Simulation summary

Formula  Case  Method  Remark  Result
a-InGaZnO (In:Ga:Zn = 1:3:6)  Ga atom (bonded to 4 O at 1.83 to 1.92 Å) (the lower in coupling of 2 such), pristine, quenched model 1  LAK on r2SCAN geometries  such values missed their lab check; a learned potential made the glass  C_Q(⁷¹Ga) 13.0 MHz
InGaZnO4 (amorphous)  Ga atom (bonded to 4 O at 1.80 to 1.88 Å), pristine, quenched model 8  r2SCAN  such values missed their lab check; a learned potential made the glass  C_Q(⁷¹Ga) -15.5 MHz; asymmetry parameter η of the electric field gradient tensor 0.15
Ga2O3 (amorphous)  Ga atom (bonded to 4 O at 1.84 to 1.89 Å), pristine, quenched model 4  r2SCAN  such values missed their lab check; a learned potential made the glass  C_Q(⁷¹Ga) -8.6 MHz; asymmetry parameter η of the electric field gradient tensor 0.26
a-InGaZnO (In:Ga:Zn = 1:3:2)  Ga atom (bonded to 5 O; 3.55 Å from the defect) at an O vacancy holding one H (charge +1; as H on metal; the missing O was bonded to 3 Ga and 1 Zn; nearest metals Ga at 1.8 Å, Ga at 2.2 Å, Ga at 2.3 Å, Zn at 2.3 Å and Ga at 2.9 Å)  HSE06 on r2SCAN geometries  such values missed their lab check; a learned potential made the glass; the sign means little, as η is near 1  C_Q(⁷¹Ga) -5.7 MHz
non-crystalline In-Ga oxide of metal composition In:Ga = 1:1  Ga atom (bonded to 5 O; to 4 O without the defect; 2.58 Å from the defect) at interstitial H (charge -1; as H on metal; nearest metals In at 1.9 Å, In at 2.0 Å, Ga at 2.6 Å, In at 2.9 Å and Ga at 3.4 Å)  r2SCAN  such values missed their lab check; a learned potential made the glass; usually not the lowest form at this charge; includes a lasting rearrangement of the glass  C_Q(⁷¹Ga) -9.9 MHz; asymmetry parameter η of the electric field gradient tensor 0.43
a-InGaZnO (In:Ga:Zn = 1:1:2)  Ga atom (bonded to 4 O; 3.39 Å from the defect) at an O vacancy (charge 0; the missing O was bonded to 1 In and 2 Ga; nearest metals Ga at 1.5 Å, Ga at 1.6 Å, In at 2.3 Å, Zn at 3.1 Å and Ga at 3.4 Å)  r2SCAN  such values missed their lab check; a learned potential made the glass  C_Q(⁷¹Ga) 18.6 MHz; asymmetry parameter η of the electric field gradient tensor 0.38
non-crystalline In-Ga oxide of metal composition In:Ga = 3:1  Ga atom (bonded to 5 O at 1.85 to 2.07 Å), pristine, quenched model 1  HSE06 on r2SCAN geometries  such values missed their lab check; a learned potential made the glass  C_Q(⁷¹Ga) -17.2 MHz
non-crystalline Ga-Zn oxide of metal composition Ga:Zn = 1:1  Ga atom (bonded to 4 O; 3.99 Å from the defect) at interstitial H (charge +1; as a hydroxyl; nearest metals Zn at 2.3 Å, Zn at 2.4 Å, Zn at 2.5 Å, Zn at 2.8 Å and Zn at 3.2 Å)  r2SCAN  such values missed their lab check; a learned potential made the glass  C_Q(⁷¹Ga) -20.3 MHz; asymmetry parameter η of the electric field gradient tensor 0.43
a-InGaZnO (In:Ga:Zn = 1:1:4)  Ga atom (bonded to 4 O; 3.32 Å from the defect) at interstitial H (charge -1; as H on metal; nearest metals Zn at 1.6 Å, Zn at 1.9 Å, Zn at 2.6 Å, Zn at 2.8 Å and Zn at 2.9 Å)  LAK on r2SCAN geometries  such values missed their lab check; a learned potential made the glass; usually not the lowest form at this charge; includes a lasting rearrangement of the glass  C_Q(⁷¹Ga) 23.3 MHz